formula	space group	case	functional	remark	result	observed
CsSi(P₂O₇)F	P2₁, monoclinic	As incorporated on the Si sublattice (As_Si), growth conditions most conducive to defect formation	r2SCAN with HSE06 band edges	further charges may be stable	formation energy with the Fermi level at midgap 0.68 eV	-
B-Gd₂O₃(201̄) surface	-	O-terminated, with O and 2 Gd beneath, from the bulk band edges	DFT (r2SCAN)	-	E_vac − E_CBM 2.18 eV	Gd2O3 (Ia-3): electron affinity 2.5 eV
Nb	-	migration of the Ru_Nb–V_Nb pair	DFT (r2SCAN)	-	Em (3D) 1.70 eV; highest TS energy among impurity hops 1.70 eV; Q (diffusion) 4.30 eV; formation energy ΔEf per vacancy 2.82 eV; solute-vacancy binding energy (positive = attractive) 0.23 eV	Nb (phase not stated): activation energy of diffusion 460.1 kJ/mol (polycrystal, for Ru, 2026 to 2342 K)
LaIrSiP	P4/nmm	(001) surface, ending in P over La	DFT (r2SCAN)	-	work function φ 4.04 eV	-
UNiGa(112̄1) surface	P6̄2m, hexagonal	Ga-terminated, with Ni beneath	DFT (r2SCAN)	-	work function φ 3.75 eV	-
ZnAu₂F₈	P2₁/c, monoclinic	Al incorporated on the Zn sublattice (Al_Zn)	r2SCAN with HSE06 band edges	further charges may be stable	transition level ε(+/0) measured from the VBM 2.68 eV; transition level ε(+/0) measured down from the CBM 1.23 eV	-
Si	-	migration of the C_Si–V_Si pair, 1- charge state, unpaired electrons: 1	hybrid DFT (HSE06)	-	Em (3D) 2.83 eV; highest TS energy among impurity hops 2.78 eV	-
famatinite-type Cu₃SbSe₄	-	Fe as a dilute alloying solute	DFT (r2SCAN)	it replaces Sb; with a chemical potential of -0.5 eV for the replaced atom	solution enthalpy referenced to the pure solute element -0.89 eV	-